When the band of the O-H stretch of weakly hydrogen-bonded OH bonded to Si (the lower in wavenumber of 2 such; one mode per cell) at the reacting site after the step O-Ru(C5H5)* + HCOOH → O-Ru(O2CH)* + CpH (earlier: RuCp2 binds at O-H and loses Cp as CpH) on Q³ α-cristobalite SiO2(101) surface (4.9 SiOH nm⁻²) (1.6 nm² cell) is calculated with r²SCAN+rVV10 (remark: not checked against measurements; the product may have lower forms), the infrared band strength per cell for out-of-plane polarisation is 0.4 km/mol.
We ran DD-PBE0 on HSE06 geometries on Co on Ti's site in rutile TiO2 (P42/mnm) (charge +1, spin 1, about C1 symmetry, nucleus: O with 3 Ti at 1.93 to 1.98 Å, 2.81 Å from the atom with the most spin) (remark: this charge is never the stable one) and found that its ¹⁷O Fermi contact term is -1.57 MHz, its anisotropic ¹⁷O hyperfine coupling constant b (A∥ = a + 2b) is -1.82 MHz, its e²qQ/h for ¹⁷O is 1.61 MHz and its net spin within the atom's Voronoi cell is 0.020 electrons.
When an O atom (bonded to 2 In and 2 Zn; 2.84 Å from the defect) at interstitial H (charge -1; as H on metal; nearest metals Zn at 1.7 Å, In at 1.9 Å, Zn at 2.6 Å, In at 3.2 Å and In at 3.3 Å) in amorphous In-Ga-Zn oxide (In:Ga:Zn = 5:1:3) is calculated with HSE06 on r²SCAN geometries (remark: such values missed their lab check; a learned potential made the glass; usually not the lowest form at this charge; includes a lasting rearrangement of the glass), the ¹⁷O NMR quadrupolar coupling parameter C_Q is 2.64 MHz.
When silicon carbide (SiC) (F-43m) (in shear on (110) along [001], other stresses relaxed) is calculated with r2SCAN meta-GGA, the shortest Si–C bond length at peak stress among bonds present in the unstrained crystal is 1.8 Å and the longest Si-C distance at maximum stress among pairs that are neighbours in the undeformed lattice is 2.22 Å.
We ran HSE06 ΔSCF on r²SCAN geometries on Y on Al's site next to Zr on Al's site in wurtzite AlN (P63mc) (charge +1, atom: N with 2 Al at 1.87 to 1.88 Å, 1 Zr at 2.03 Å and 1 Y at 2.19 Å, 2.0 Å from the defect) (remark: such values missed their lab check) and found that its N 1s core-level shift (CLS) referenced to the ideal bulk crystal is 0.27 eV.
We ran r2SCAN meta-GGA on N on O's site in hexagonal La2O3 (P-3m1) (net spin 1 μB at charge +6 and 0 μB at charge +5, in a metastable form at charge +5) (remark: it has rearranged away from the named sites; one charge is never the lowest (negative U); an unsure charge correction; one charge would lose its carrier to a band; one vibration describes it poorly; from an extrapolated curve; such values missed their lab check) and found that its dimensionless Huang–Rhys coupling constant S for the defect relaxing in charge state +6 from its charge +5 geometry is 40.
When an O atom (neighbours Ga at 2.02 Å (which has 5 O), Ga at 2.02 Å (5 O), In at 2.11 Å (5 O), In at 2.36 Å (6 O); 3.03 Å from the defect) at an O vacancy (charge 0; the missing O was bonded to 2 In and 2 Ga; nearest metals In at 1.8 Å, Ga at 1.8 Å, In at 2.1 Å, Ga at 2.3 Å and Ga at 3.7 Å) in amorphous oxide of In and Ga in the atomic ratio 2:1 is calculated with r²SCAN ΔSCF (remark: not checked against measurements; a learned potential made the glass), the EB(O 1s) − ⟨EB(O 1s, defect-free film)⟩ is -0.07 eV.
When F on O's site next to Si on Zr's site in monoclinic ZrO2 (P21/c) (charge 0, spin 1/2, on the O site with 4 Zr at a mean 2.21 Å, about C1 symmetry, nucleus: O with 1 Si at 1.68 Å and 2 Zr at 2.15 Å, 1.68 Å from the atom with the most spin) is calculated with r²SCAN on HSE06 geometries (remark: this charge is never the stable one), the e²qQ/h for ¹⁷O is 2.13 MHz and the net spin within the atom's Voronoi cell is 0.044 electrons.
We ran r²SCAN+rVV10 on rescaled r²SCAN geometries on the I–vacancy complex in aluminum (Al) (Fm-3m) (I next to 12 Al, including the vacancy's formation, I taken from HI with release of H2) (remark: not checked against measurements) and found that its E_sol (no ZPE) is 3.08 eV and its energy of dissolution (r2SCAN ZPVE included) is 3.10 eV.
We ran r2SCAN meta-GGA on an O atom (bonded to 1 In, 1 Ga and 1 Zn; 2.63 Å from the defect) at an O vacancy holding one H (charge -1; as H on metal; the missing O was bonded to 1 Ga and 3 Zn; nearest metals Zn at 1.5 Å, Ga at 1.7 Å, Zn at 2.0 Å, Zn at 2.3 Å and Ga at 3.5 Å) in amorphous In-Ga-Zn oxide (In:Ga:Zn = 1:3:6) (remark: such values missed their lab check; a learned potential made the glass; metals trap two of the electrons, and in HSE06 such forms are almost never as stable as charge +1) and found that its ¹⁷O NMR quadrupolar coupling parameter C_Q is 5.04 MHz and its EFG tensor asymmetry is 0.63.
When CH2CHCH(ads) → CHCHCH(ads) + H(ads) on Al-terminated Ni2Al3(10-11) is calculated with RPBE//rev-vdW-DF2 (remark: not checked against measurements), the surface reaction energy ΔE, each adsorbate in its own cell is -0.08 eV.
We ran RPBE//r²SCAN+rVV10 on the reaction TiCl2* → TiCl* + Cl* (further dissociation; following TiCl4 → TiCl3* + Cl* and then TiCl3* → TiCl2* + Cl*; the grafted Ti is bonded to four Co of the surface) on pristine Co(0001) surface (0.84 nm² cell) (remark: not checked against measurements) and found that its forward reaction barrier, Ea,fwd is 0.47 eV and its reverse activation barrier Ea(rev) is 0.07 eV.